Within rev-vdW-DF2, an ordered monolayer of the amine C8H19N (R-NH2 → RNH2*, R = octyl) on bare (0001)-oriented cobalt surface (packing density 4.76 molecules/nm², 1 per supercell) (remark: this kind of calculation missed its lab check; such tilts were far too large) is found to have an inclination of the molecular tails to the surface normal of 33 deg. An ordered monolayer of the thiol C10H5F17S (R-SH → RS* + ½ H2, R = 1H,1H,2H,2H-perfluorodecyl) on bare Cu(100) (2.25 molecules per nm², 1 per cell) was studied in rev-vdW-DF2 (remark: this kind of calculation missed its lab check; without the metal adatoms that real thiolates bind; such tilts were far too large), where its inclination of the molecular tails to the surface normal equals 60 deg. Within rev-vdW-DF2, an ordered monolayer of the alkyne C20H38 (R-C≡CH → RCC* + ½ H2, R = octadecyl) on bare (0001)-oriented ruthenium surface (packing density 5.29 molecules/nm², 1 per supercell) (remark: this kind of calculation missed its lab check; such tilts were far too large) is found to have an inclination of the molecular tails to the surface normal of 2 deg. An ordered monolayer of the carboxylic acid C19H38O2 (R-COOH → RCOO* + H*, R = octadecyl, H* on a surface anion) on clean alpha-Al₂O₃ (0001) (packing density 2.56 molecules/nm², 1 per supercell) was studied in rev-vdW-DF2 (remark: this kind of calculation missed its lab check; such tilts were far too large; a surface atom has sunk, which raises the work function, and another form may be as low), where its inclination of the molecular tails to the surface normal equals 61 deg. Within rev-vdW-DF2, an ordered monolayer of the alkyne C6H10 (R-C≡CH → RCC* + ½ H2, R = butyl) on bare Mo(110) (4.77 molecules per nm², 1 per cell) (remark: this kind of calculation missed its lab check; such tilts were far too large) is found to have an inclination of the molecular tails to the surface normal of 42 deg. Within rev-vdW-DF2, an ordered monolayer of the thiol C4H10S (R-SH → RS* + ½ H2, R = butyl) on bare (111)-oriented gold surface (packing density 4.58 molecules/nm², 1 per supercell) (remark: this kind of calculation missed its lab check; without the metal adatoms that real thiolates bind; such tilts were far too large; without the herringbone reconstruction) is found to have an inclination of the molecular tails to the surface normal of 40 deg. Within rev-vdW-DF2, an ordered monolayer of the amine C12H27N (R-NH2 → RNH2*, R = dodecyl) on bare Cu2O(111) (3.23 molecules per nm², 1 per cell) (remark: this kind of calculation missed its lab check; such tilts were far too large; a non-stoichiometric surface may be more stable; includes a rearrangement of the surface) is found to have an inclination of the molecular tails to the surface normal of 53 deg. An ordered monolayer of the phosphonic acid C10H6F17O3P (R-PO(OH)2 → RPO3H* + ½ H2, R = 1H,1H,2H,2H-perfluorodecyl) on bare (110)-oriented tantalum surface (packing density 3.26 molecules/nm², 1 per supercell) was studied in rev-vdW-DF2 (remark: this kind of calculation missed its lab check; such tilts were far too large), where its inclination of the molecular tails to the surface normal equals 32 deg. An ordered monolayer of the carboxylic acid C12H24O2 (R-COOH → RCOO* + H*, R = undecyl, H* on a surface anion) on clean (1̄11) surface of monoclinic HfO₂ (packing density 2.29 molecules/nm², 1 per supercell) was studied in rev-vdW-DF2 (remark: this kind of calculation missed its lab check; such tilts were far too large), where its inclination of the molecular tails to the surface normal equals 67 deg. Within rev-vdW-DF2, an ordered monolayer of the thiol C4H10S (R-SH → RS* + ½ H2, R = butyl) on bare (110)-oriented tungsten surface (packing density 4.72 molecules/nm², 1 per supercell) (remark: this kind of calculation missed its lab check; such tilts were far too large) is found to have an inclination of the molecular tails to the surface normal of 40 deg. Within rev-vdW-DF2, an ordered monolayer of the carboxylic acid C9H18O2 (R-COOH → RCOO* + H*, R = octyl, H* on a surface anion) on bare monoclinic WO3(001) (1.84 molecules per nm², 1 per cell) (remark: this kind of calculation missed its lab check; such tilts were far too large; protons moved, so the layer isn't quite the equation's product) is found to have an inclination of the molecular tails to the surface normal of 72 deg. An ordered monolayer of the silanetriol C11H27NO3Si (O-H* + R-Si(OH)3 → O-Si(OH)2R* + H2O, R = 11-aminoundecyl) on α-cristobalite SiO2(101) with 4.9 single silanols per nm² (2.45 molecules per nm², 1 per cell) was studied in rev-vdW-DF2 (remark: this kind of calculation missed its lab check; such tilts were far too large; the silanes aren't cross-linked), where its inclination of the molecular tails to the surface normal equals 62 deg. Within rev-vdW-DF2, an ordered monolayer of the thiol C11H24S (R-SH → RS* + H*, R = undecyl, H* on a surface anion) on bare (101) surface of anatase TiO₂ (packing density 2.58 molecules/nm², 1 per supercell) (remark: this kind of calculation missed its lab check; such tilts were far too large; protons moved, so the layer isn't quite the equation's product) is found to have an inclination of the molecular tails to the surface normal of 62 deg. Within rev-vdW-DF2, an ordered monolayer of the aminosilane C12H29NSi (O-H* + R-SiMe2(NMe2) → O-SiMe2R* + HNMe2, R = octyl) on β-Si₃N₄(0001) surface with 6.0 OH/nm² and 6.0 NH/nm² (packing density 2 molecules/nm², 1 per supercell) (remark: this kind of calculation missed its lab check; such tilts were far too large) is found to have an inclination of the molecular tails to the surface normal of 64 deg. Within rev-vdW-DF2, an ordered monolayer of the alkyne C6H10 (Ge-H* + R-C≡CH → Ge-CH=CHR*, R = butyl) on H-terminated Ge(100)-(2×1) (one H per dimer atom) (packing density 3.13 molecules/nm², 1 per supercell) (remark: this kind of calculation missed its lab check; such tilts were far too large) is found to have an inclination of the molecular tails to the surface normal of 65 deg. Within rev-vdW-DF2, an ordered monolayer of the carboxylic acid C19H38O2 (R-COOH → RCOO* + ½ H2, R = octadecyl) on bare (111)-oriented iridium surface (packing density 3.93 molecules/nm², 1 per supercell) (remark: this kind of calculation missed its lab check; such tilts were far too large) is found to have an inclination of the molecular tails to the surface normal of 46 deg. Within rev-vdW-DF2, an ordered monolayer of the thiol C6H6S (R-SH → RS* + ½ H2, R = phenyl) on bare (111)-oriented platinum surface (packing density 3.75 molecules/nm², 1 per supercell) (remark: this kind of calculation missed its lab check; such tilts were far too large) is found to have an inclination of the molecular tails to the surface normal of 40 deg. Within rev-vdW-DF2, an ordered monolayer of the thiol C11H24S (R-SH → RS* + ½ H2, R = undecyl) on bare TiN(100) (3.74 molecules per nm², 1 per cell) (remark: this kind of calculation missed its lab check; such tilts were far too large) is found to have an inclination of the molecular tails to the surface normal of 53 deg. An ordered monolayer of the thiol C4H10S (R-SH → RS* + H*, R = butyl, H* on a surface anion) on bare rutile SnO2(110) (packing density 2.33 molecules/nm², 1 per supercell) was studied in rev-vdW-DF2 (remark: this kind of calculation missed its lab check; sensitive to the slab's thickness; such tilts were far too large), where its inclination of the molecular tails to the surface normal equals 69 deg. An ordered monolayer of the phosphonic acid C10H6F17O3P (R-PO(OH)2 → RPO3H* + ½ H2, R = 1H,1H,2H,2H-perfluorodecyl) on bare Ag(111) (2.78 molecules per nm², 1 per cell) was studied in rev-vdW-DF2 (remark: this kind of calculation missed its lab check; such tilts were far too large), where its inclination of the molecular tails to the surface normal equals 49 deg.